orthorhombic HfRhSi [Pnma], relaxed using the r2SCAN functional, b the shortest axis and c the longest by PBEsol + Boltzmann transport with a constant relaxation time (remark: the same calculation in r2SCAN missed its lab check on Hall coefficients for a constant mean free path; a component's sign depends on the scattering that is assumed) -> ordinary Hall effect (OHE) coefficient in a weak a-axis magnetic field at 295 K (negative for electrons) 0.432 ×10⁻¹⁰ m³/C, ordinary low-field Hall coefficient R$_H$ for B ∥ b at 295 K (negative for electrons) 3.20 ×10⁻¹⁰ m³/C, low-field ordinary Hall coeff. (295 K, B ∥ c, n-type negative) 1.01 ×10⁻¹⁰ m³/C, directional mean of the ordinary Hall coefficient for ω$_{cτ}$ ≪ 1 at 295 K (R$_H$ < 0 for electrons) 1.55 ×10⁻¹⁰ m³/C
orthorhombic Ge$_3$LiSr$_2$ [Fddd], r²SCAN geometry, a < b < c setting by HSE06 + Boltzmann transport with a constant relaxation time (remark: the same calculation in r2SCAN missed its lab check on Hall coefficients for a constant mean free path; its Fermi surface is small, so slight doping could change this greatly; so anisotropic that a polycrystal's value can lie far from the mean) -> ordinary Hall effect (OHE) coefficient in a weak a-axis magnetic field at 295 K (negative for electrons) 100 ×10⁻¹⁰ m³/C, ordinary low-field Hall coefficient R$_H$ for B ∥ b at 295 K (negative for electrons) 70.6 ×10⁻¹⁰ m³/C, low-field ordinary Hall coeff. (295 K, B ∥ c, n-type negative) -137 ×10⁻¹⁰ m³/C, directional mean of the ordinary Hall coefficient for ω$_{cτ}$ ≪ 1 at 295 K (R$_H$ < 0 for electrons) 11.1 ×10⁻¹⁰ m³/C
hexagonal Laves phase Be$_2$Re, structure optimized with r2SCAN by r2SCAN+SOC + Boltzmann transport with a constant relaxation time (remark: the same calculation in r2SCAN missed its lab check on Hall coefficients for a constant mean free path) -> ordinary Hall effect (OHE) coefficient in a weak a-axis magnetic field at 295 K (negative for electrons) 0.717 ×10⁻¹⁰ m³/C, low-field ordinary Hall coeff. (295 K, B ∥ c, n-type negative) -2.33 ×10⁻¹⁰ m³/C, directional mean of the ordinary Hall coefficient for ω$_{cτ}$ ≪ 1 at 295 K (R$_H$ < 0 for electrons) -0.298 ×10⁻¹⁰ m³/C
hexagonal CuGaZr [P6$_3$/mmc], structure optimized with r2SCAN by HSE06 + Boltzmann transport with a constant relaxation time (remark: the same calculation in r2SCAN missed its lab check on Hall coefficients for a constant mean free path; the lattice has imaginary phonons at 295 K in one or more functionals) -> ordinary Hall effect (OHE) coefficient in a weak a-axis magnetic field at 295 K (negative for electrons) -0.351 ×10⁻¹⁰ m³/C, low-field ordinary Hall coeff. (295 K, B ∥ c, n-type negative) 5.99 ×10⁻¹⁰ m³/C, directional mean of the ordinary Hall coefficient for ω$_{cτ}$ ≪ 1 at 295 K (R$_H$ < 0 for electrons) 1.76 ×10⁻¹⁰ m³/C
tetragonal Hf$_2$Ni [I4/mcm], structure optimized with r2SCAN by r2SCAN+SOC + Boltzmann transport with a constant relaxation time (remark: the same calculation in r2SCAN missed its lab check on Hall coefficients for a constant mean free path; a component's sign depends on the scattering that is assumed) -> ordinary Hall effect (OHE) coefficient in a weak a-axis magnetic field at 295 K (negative for electrons) -4.00 ×10⁻¹⁰ m³/C, low-field ordinary Hall coeff. (295 K, B ∥ c, n-type negative) -0.671 ×10⁻¹⁰ m³/C, directional mean of the ordinary Hall coefficient for ω$_{cτ}$ ≪ 1 at 295 K (R$_H$ < 0 for electrons) -2.89 ×10⁻¹⁰ m³/C
orthorhombic BaCd$_2$Pt [Cmcm], at the r2SCAN equilibrium geometry, lattice constants ordered a < c < b by LAK + Boltzmann transport with a constant mean free path (remark: the same calculation in r2SCAN missed its lab check; a component's sign depends on the scattering that is assumed; so anisotropic that a polycrystal's value can lie far from the mean) -> ordinary Hall effect (OHE) coefficient in a weak a-axis magnetic field at 295 K (negative for electrons) 5.73 ×10⁻¹⁰ m³/C, ordinary low-field Hall coefficient R$_H$ for B ∥ b at 295 K (negative for electrons) 0.166 ×10⁻¹⁰ m³/C, low-field ordinary Hall coeff. (295 K, B ∥ c, n-type negative) -1.43 ×10⁻¹⁰ m³/C, directional mean of the ordinary Hall coefficient for ω$_{cτ}$ ≪ 1 at 295 K (R$_H$ < 0 for electrons) 1.49 ×10⁻¹⁰ m³/C
jacutingaite (HgPt$_2$Se$_3$), structure optimized with r2SCAN by r2SCAN + Boltzmann transport with a constant relaxation time (remark: this method missed its lab check on Hall coefficients for a constant mean free path) -> ordinary Hall effect (OHE) coefficient in a weak a-axis magnetic field at 295 K (negative for electrons) -105 ×10⁻¹⁰ m³/C, low-field ordinary Hall coeff. (295 K, B ∥ c, n-type negative) -95.8 ×10⁻¹⁰ m³/C, directional mean of the ordinary Hall coefficient for ω$_{cτ}$ ≪ 1 at 295 K (R$_H$ < 0 for electrons) -102 ×10⁻¹⁰ m³/C
TaCoB2 [Pnma], r2SCAN structure, axes b < a < c by r2SCAN+SOC + Boltzmann transport with a constant relaxation time (remark: the same calculation in r2SCAN missed its lab check on Hall coefficients for a constant mean free path; a component's sign depends on the scattering that is assumed) -> ordinary Hall effect (OHE) coefficient in a weak a-axis magnetic field at 295 K (negative for electrons) 2.57 ×10⁻¹⁰ m³/C, ordinary low-field Hall coefficient R$_H$ for B ∥ b at 295 K (negative for electrons) 2.99 ×10⁻¹⁰ m³/C, low-field ordinary Hall coeff. (295 K, B ∥ c, n-type negative) 0.044 ×10⁻¹⁰ m³/C, directional mean of the ordinary Hall coefficient for ω$_{cτ}$ ≪ 1 at 295 K (R$_H$ < 0 for electrons) 1.87 ×10⁻¹⁰ m³/C
AlC$_3$Nb$_4$ MAX phase, structure optimized with r2SCAN by r2SCAN + Boltzmann transport with a constant mean free path (remark: this method missed its lab check; so anisotropic that a polycrystal's value can lie far from the mean) -> ordinary Hall effect (OHE) coefficient in a weak a-axis magnetic field at 295 K (negative for electrons) -12.2 ×10⁻¹⁰ m³/C, low-field ordinary Hall coeff. (295 K, B ∥ c, n-type negative) -3.62 ×10⁻¹⁰ m³/C, directional mean of the ordinary Hall coefficient for ω$_{cτ}$ ≪ 1 at 295 K (R$_H$ < 0 for electrons) -9.37 ×10⁻¹⁰ m³/C
hexagonal Au$_5$Rb [P6/mmm], structure optimized with r2SCAN by r2SCAN + Boltzmann transport with a constant relaxation time (remark: this method missed its lab check on Hall coefficients for a constant mean free path; a component's sign depends on the scattering that is assumed) -> ordinary Hall effect (OHE) coefficient in a weak a-axis magnetic field at 295 K (negative for electrons) 0.598 ×10⁻¹⁰ m³/C, low-field ordinary Hall coeff. (295 K, B ∥ c, n-type negative) -2.21 ×10⁻¹⁰ m³/C, directional mean of the ordinary Hall coefficient for ω$_{cτ}$ ≪ 1 at 295 K (R$_H$ < 0 for electrons) -0.337 ×10⁻¹⁰ m³/C
gamma-ZrH [P42/mmc], r2SCAN structure by PBEsol + Boltzmann transport with a constant relaxation time (remark: the same calculation in r2SCAN missed its lab check on Hall coefficients for a constant mean free path; the mean Hall coefficient's sign depends on the scattering that is assumed; so anisotropic that a polycrystal's value can lie far from the mean) -> ordinary Hall effect (OHE) coefficient in a weak a-axis magnetic field at 295 K (negative for electrons) -1.28 ×10⁻¹⁰ m³/C, low-field ordinary Hall coeff. (295 K, B ∥ c, n-type negative) 0.541 ×10⁻¹⁰ m³/C, directional mean of the ordinary Hall coefficient for ω$_{cτ}$ ≪ 1 at 295 K (R$_H$ < 0 for electrons) -0.673 ×10⁻¹⁰ m³/C
La3Ni4Ga2 [C2/m], r2SCAN structure, axes b < c < a by LAK + Boltzmann transport with a constant relaxation time (remark: the same calculation in r2SCAN missed its lab check on Hall coefficients for a constant mean free path) -> directional mean of the ordinary Hall coefficient for ω$_{cτ}$ ≪ 1 at 295 K (R$_H$ < 0 for electrons) 1.77 ×10⁻¹⁰ m³/C
hexagonal AlHfNi [P$\bar{6}$2m], structure optimized with r2SCAN by LAK + Boltzmann transport with a constant relaxation time (remark: the same calculation in r2SCAN missed its lab check on Hall coefficients for a constant mean free path; so anisotropic that a polycrystal's value can lie far from the mean) -> ordinary Hall effect (OHE) coefficient in a weak a-axis magnetic field at 295 K (negative for electrons) 1.18 ×10⁻¹⁰ m³/C, low-field ordinary Hall coeff. (295 K, B ∥ c, n-type negative) 83.3 ×10⁻¹⁰ m³/C, directional mean of the ordinary Hall coefficient for ω$_{cτ}$ ≪ 1 at 295 K (R$_H$ < 0 for electrons) 28.6 ×10⁻¹⁰ m³/C
IrIn3 [Pnma], r2SCAN structure, axes c < a < b by HSE06 + Boltzmann transport with a constant relaxation time (remark: the same calculation in r2SCAN missed its lab check on Hall coefficients for a constant mean free path) -> ordinary Hall effect (OHE) coefficient in a weak a-axis magnetic field at 295 K (negative for electrons) 2.69 ×10⁻¹⁰ m³/C, ordinary low-field Hall coefficient R$_H$ for B ∥ b at 295 K (negative for electrons) 3.39 ×10⁻¹⁰ m³/C, low-field ordinary Hall coeff. (295 K, B ∥ c, n-type negative) 5.40 ×10⁻¹⁰ m³/C, directional mean of the ordinary Hall coefficient for ω$_{cτ}$ ≪ 1 at 295 K (R$_H$ < 0 for electrons) 3.83 ×10⁻¹⁰ m³/C
orthorhombic Cs$_2$Cu$_5$Se$_4$ [Cmcm], at the r2SCAN equilibrium geometry, lattice constants ordered a < c < b by LAK + Boltzmann transport with a constant mean free path (remark: the same calculation in r2SCAN missed its lab check; a component's sign depends on the scattering that is assumed; so anisotropic that a polycrystal's value can lie far from the mean; numerically unsure, as it hardly conducts in one direction) -> ordinary Hall effect (OHE) coefficient in a weak a-axis magnetic field at 295 K (negative for electrons) 161 ×10⁻¹⁰ m³/C, ordinary low-field Hall coefficient R$_H$ for B ∥ b at 295 K (negative for electrons) 13.4 ×10⁻¹⁰ m³/C, low-field ordinary Hall coeff. (295 K, B ∥ c, n-type negative) 10.7 ×10⁻¹⁰ m³/C, directional mean of the ordinary Hall coefficient for ω$_{cτ}$ ≪ 1 at 295 K (R$_H$ < 0 for electrons) 61.5 ×10⁻¹⁰ m³/C
cubic BaPPt [P2$_1$3], structure optimized with r2SCAN by LAK + Boltzmann transport with a constant mean free path (remark: the same calculation in r2SCAN missed its lab check; the mean Hall coefficient's sign depends on the scattering that is assumed) -> normal Hall coefficient at 295 K (low field, negative for n-type conduction) 21.6 ×10⁻¹⁰ m³/C